First-principles data

Calculations on the decomposition step of surface-bound cyclic CCHCH(O)CH2CH2CH to cyclic CCCH2CH2CH(O)CH plus adsorbed H on Ru(0001) with optB88-vdW//rev-vdW-DF2 (remark: the same calculation in rev-vdW-DF2 missed its lab check) yield an activation energy (E_a) relative to the adsorbed reactant state of 0.53 eV.
With ωB97M-V//r2SCAN+rVV10, we obtain for the reaction O-H* + Si3H8 → O-SiH(SiH3)2* + H2 on a-SiO2 with a surface OH coverage of 4.1 per nm² (1.45 nm² cell) (remark: r2SCAN+rVV10 missed its lab check on barriers; one patch of a glass that a learned potential made; the slab has a lower form) a surface reaction barrier starting from the adsorbed state of 1.95 eV and an apparent activation energy relative to the separated reactants of 1.21 eV.
Calculations on gaseous In(MeCp) (name: (methylcyclopentadienyl)indium) with PBE0-D3(BJ)//ωB97X-D3(BJ) (remark: not checked against measurements; a structure keeps a stray imaginary mode) yield an adiabatic ionisation energy of 7.40 eV.
With PBE0-D3(BJ) on r2SCAN+rVV10 geometries, we obtain for the reaction B-O + HF → B-F + H-O of one molecule with one B-O bond in BPSG with an atomic ratio B:P:Si = 3:2:14 (modeled as Si28B6P4O75) (at one 1.35 Å bond picked for a low product, with the attacked B bonded to 3 O, and the leaving O to 1 B and 1 Si at an angle of 134° to the bond) (remark: the glass is a bond-switching model) a theoretical HOMO–LUMO gap at Γ of the initial molecule-free cell of 7.73 eV and a theoretical E_g(Γ) of the cell in the reactant complex of 7.73 eV.
Calculations on the H-C pair (H_i–C_i) in diamond (C) (charge 0, spin 1/2, about Cs symmetry, nucleus: C with 1 H at 1.01 Å and 3 C at 1.32 to 1.44 Å, part of the defect, 1.32 Å from the atom with the most spin) with DD-PBE0 on HSE06 geometries yield an isotropic ¹³C hyperfine coupling constant of -25.4 MHz, an anisotropic ¹³C HFC A_aniso (A∥ = A_iso + 2A_aniso) of -2.40 MHz and a net spin within the atom's Voronoi cell of 0.003 electrons.
With r2SCAN+rVV10//rev-vdW-DF2, we obtain for Mo((CH3)3CN)2 adsorbed on Mo(321) (remark: the same calculation in rev-vdW-DF2 missed its lab check) a reaction energy to form it from solid molybdenum and gaseous CH4, NH3 and H2 of 2.49 eV.
With optB88-vdW//rev-vdW-DF2, we obtain for the reaction BO* → B* + O* on Al/Ir-terminated IrAl(110) (remark: the same calculation in rev-vdW-DF2 missed its lab check) an activation energy (E_a) relative to the adsorbed reactant state of 1.84 eV.
Calculations on a Ga atom (neighbours O at 1.84, 1.87, 1.88 and 1.92 Å; H at 1.96 Å; nearest metal Ga at 2.80 Å; 1.96 Å from the defect) at interstitial H (charge 0; as H on metal; nearest metals Zn at 1.7 Å, Ga at 2.0 Å, Zn at 2.3 Å, Ga at 2.5 Å and Ga at 3.4 Å) in a-In–Ga–Zn–O with cation ratio In:Ga:Zn = 1:1:2 with LAK on r2SCAN geometries (remark: a learned potential made the glass; the structure isn't a minimum in HSE06; this form is never the stable one in HSE06) yield a spin-up minus spin-down s-electron count in the atomic PAW sphere of -0.007 electrons, a p-projected spin density integrated over the atomic PAW sphere of -0.003 electrons and an atomic d spin population ρ_d within the PAW radius of 0.015 electrons.
Calculations on an O atom (bonded to 2 Ga and 1 Zn at 1.84 to 1.95 Å) in amorphous In-Ga-Zn oxide (In:Ga:Zn = 1:4:1) (defect-free, quenched sample 1) with HSE06 on r2SCAN geometries (remark: such values missed their lab check; a learned potential made the glass) yield a C_Q (e²qQ/h) of ¹⁷O of 4.58 MHz.
With RPBE//rev-vdW-DF2, we obtain for the C2H2* + O* → CHC* + OH* step on the (111) surface of Ni a transition-state energy relative to the separately adsorbed reactants of 1.60 eV.
Calculations on Zr-N bond breaking by aqueous HF etchant on surface-oxidized Zr nitride (surface cluster model Zr(OH)3-NHZr(OH)3) (3 further explicit waters, etchant at 1 mol/L, a path on which the metal first binds the new group) with LC-ωPBE-D3(BJ)/SMD//B3LYP-D4 (remark: this method missed its lab check; the change with temperature is unreliable; rough, as its top isn't a saddle; the metal has fewer neighbors than in many solids, so may react far more easily than its film; the metal may hold too few waters; ωB97M-V's barriers on metals are below measured ones; forms with a further bridge, which can be much lower, were left out) yield a log₁₀(k_TST/s⁻¹) per bond (80 °C, [etchant] = 1 M) of 5.3.
With HSE06 on r2SCAN+rVV10 geometries, we obtain for a free-standing (001) film of 6 cation layers cut from polar orthorhombic (Pca21) HfO2 (polar axis c, 1×2 cell, with 1 × (F⁻ added on the positive face and O replaced by F on the negative face) per 52 Å² cell) (remark: not checked against measurements; includes the effect of the field from its faces' net charge) a surface excess energy per unit area, averaged over the top and bottom surfaces and referenced to the crystal and free HF and H2O at 0 K of 1.429 J m-2 and an E_form referenced to monoclinic P21/c bulk and free molecular HF and H2O at 0 K of 461.9 meV per cation.